Calculated properties

We ran DFT-PBEsol on a 2D sheet of ordered Hf0.5Zr0.5Se2 (uniaxial ε = +3% along the shortest lattice translation) and found that its in-plane strain perpendicular to the loading direction is -0.607 %.
When a sheet of WMoS3Se (+1.6% uniaxial strain in its plane, at right angles to a shortest lattice vector) is calculated with DFT-r2SCAN, the in-plane strain perpendicular to the loading direction is -0.356 %.
When a 2D sheet of VHfS2Se2 (uniaxial ε = +1% along the shortest lattice translation) is calculated with DFT-PBEsol, the in-plane strain perpendicular to the loading direction is -0.192 %.
We ran DFT-PBEsol on a 2D sheet of ordered W0.5Mo0.5Te2 (uniaxial ε = -1% along the shortest lattice translation) and found that its in-plane strain perpendicular to the loading direction is 0.380 %.
When a 2D sheet of CdPb5O6 (uniaxial ΔL/L0 = +1% along the in-plane direction orthogonal to a shortest lattice vector) is calculated with DFT-PBEsol, the in-plane strain perpendicular to the loading direction is -0.793 %.
When a 2D sheet of W3S5Se (uniaxial ε = +2.25% along the shortest lattice translation) is calculated with DFT-r2SCAN, the in-plane strain perpendicular to the loading direction is -0.522 %.
When a 2D sheet of ordered BiBr1.5I1.5 (uniaxial ΔL/L0 = +2.4% along the in-plane direction orthogonal to a shortest lattice vector) is calculated with DFT-PBE, the in-plane strain perpendicular to the loading direction is -0.936 %.
We ran DFT-PBE on a 2D sheet of BiSb5Te9 (uniaxial ΔL/L0 = +1% along the in-plane direction orthogonal to a shortest lattice vector) and found that its in-plane strain perpendicular to the loading direction is -0.231 %.
When a 2D sheet of ZrSnS4 (uniaxial ΔL/L0 = +0.8% along the in-plane direction orthogonal to a shortest lattice vector) is calculated with DFT-r2SCAN, the in-plane strain perpendicular to the loading direction is -0.157 %.
When a 2D sheet of TaSnSe4 (uniaxial ε = -3% along the shortest lattice translation) is calculated with DFT-PBEsol, the in-plane strain perpendicular to the loading direction is 1.280 %.
When a sheet of HfZrSiGeTe8 (-1% uniaxial strain along a shortest lattice vector) is calculated with DFT-PBE, the in-plane strain perpendicular to the loading direction is 0.100 %.
We ran DFT-PBE on a 2D sheet of HfZrSe2Te2 (uniaxial ε = +3% along the shortest lattice translation) and found that its in-plane strain perpendicular to the loading direction is -0.566 %.
When a 2D sheet of TaTeSe (uniaxial ΔL/L0 = +0.8% along the in-plane direction orthogonal to a shortest lattice vector) is calculated with DFT-r2SCAN, the in-plane strain perpendicular to the loading direction is -0.262 %.
We ran DFT-PBE on a 2D sheet of TaWSe4 (uniaxial ΔL/L0 = +1% along the in-plane direction orthogonal to a shortest lattice vector) and found that its in-plane strain perpendicular to the loading direction is -0.214 %.
When a 2D sheet of SnPtS3Se (uniaxial ε = +1.5% along the shortest lattice translation) is calculated with DFT-PBE, the in-plane strain perpendicular to the loading direction is -0.296 %.
When a sheet of BO2N (+0.5% uniaxial strain in its plane, at right angles to a shortest lattice vector) is calculated with DFT-PBEsol, the in-plane strain perpendicular to the loading direction is 0.001 %.
When a 2D sheet of manganese(II) iodide (MnI2) (uniaxial ε = +2% along the shortest lattice translation) is calculated with DFT-PBEsol, the in-plane strain perpendicular to the loading direction is -0.593 %.
When a 2D sheet of WNbS3Se (uniaxial ΔL/L0 = -1.5% along the in-plane direction orthogonal to a shortest lattice vector) is calculated with DFT-PBE, the in-plane strain perpendicular to the loading direction is 0.398 %.
When a 2D sheet of vanadium(III) oxybromide (VOBr) (uniaxial ε = +1% along the shortest lattice translation) is calculated with DFT-PBE, the in-plane strain perpendicular to the loading direction is -0.398 %.
When a 2D sheet of W2MoS3Se3 (uniaxial ΔL/L0 = +1.2% along the in-plane direction orthogonal to a shortest lattice vector) is calculated with DFT-PBEsol, the in-plane strain perpendicular to the loading direction is -0.217 %.
When a 2D sheet of HfSSe (uniaxial ε = +1.6% along the shortest lattice translation) is calculated with DFT (LDA), the in-plane strain perpendicular to the loading direction is -0.300 %.
When a 2D sheet of ordered Sn0.5Ge0.5S (uniaxial ΔL/L0 = +1.5% along the in-plane direction orthogonal to a shortest lattice vector) is calculated with rev-vdW-DF2, the in-plane strain perpendicular to the loading direction is -0.642 %.
We ran DFT-PBEsol on a 2D sheet of HfVS4 (uniaxial ΔL/L0 = +0.8% along the in-plane direction orthogonal to a shortest lattice vector) and found that its in-plane strain perpendicular to the loading direction is -0.118 %.
We ran DFT-PBEsol on a 2D sheet of Bi3SbSe6 (uniaxial ΔL/L0 = +2% along the in-plane direction orthogonal to a shortest lattice vector) and found that its in-plane strain perpendicular to the loading direction is -0.498 %.
We ran DFT-PBEsol on a sheet of Mn4Se3Te (+0.75% uniaxial strain along a shortest lattice vector) and found that its in-plane strain perpendicular to the loading direction is -0.653 %.
When a 2D sheet of NbWReS6 (uniaxial ΔL/L0 = -1% along the in-plane direction orthogonal to a shortest lattice vector) is calculated with DFT-PBE, the in-plane strain perpendicular to the loading direction is 0.261 %.
We ran DFT-PBEsol on a sheet of HfZr2S6 (+0.75% uniaxial strain in its plane, at right angles to a shortest lattice vector) and found that its in-plane strain perpendicular to the loading direction is -0.134 %.
We ran DFT-PBEsol on a sheet of Mo2SSe3 (-1.5% uniaxial strain along a shortest lattice vector) and found that its in-plane strain perpendicular to the loading direction is 0.317 %.
We ran DFT-PBE on a 2D sheet of Y2C2IBr (uniaxial ε = -1% along the shortest lattice translation) and found that its in-plane strain perpendicular to the loading direction is 0.110 %.
We ran DFT-r2SCAN on a 2D sheet of In4TeSeS2 (uniaxial ΔL/L0 = -1% along the in-plane direction orthogonal to a shortest lattice vector) and found that its in-plane strain perpendicular to the loading direction is 0.286 %.
When a sheet of Bi4SeTe5 (+2% uniaxial strain along a shortest lattice vector) is calculated with DFT-PBE, the in-plane strain perpendicular to the loading direction is -0.521 %.
We ran DFT-PBE on a 2D sheet of YCI (uniaxial ε = +3% along the shortest lattice translation) and found that its in-plane strain perpendicular to the loading direction is -0.481 %.